trigonal Ge8SiC7 in P3m1 by GFN1-xTB (tight binding) (remark: doubtful: it relaxed to a cell whose proportions differ from the given one's by over 8%) -> density of states within about 0.4 eV of the Fermi level 0.251 states/eV per atom
trigonal Mo3VS3Se5 in P3m1 by PBEsol+DMFT -> largest lasting moment of a d shell in the paramagnet 0.555 μB, largest instantaneous moment of a d shell 1.840 μB, mass enhancement of the quasiparticles 1.434
monoclinic InAlBSb3 in Cc by PET-OMat-S (machine-learned potential) -> longitudinal speed of sound in a polycrystal 4.226 km/s, transverse speed of sound in a polycrystal 2.381 km/s, elastic Debye temperature 260.9 K
rhombohedral In6GaP2Sb5 in R3m by r2SCAN meta-GGA -> lattice constant a 4.470 Å, lattice constant c 76.82 Å, density 5.356 g/cm³, mean distance to the nearest neighbour 2.685 Å, shortest distance from Sb to its first shell of neighbours 2.782 Å, longest distance from Sb to its first shell of neighbours 2.843 Å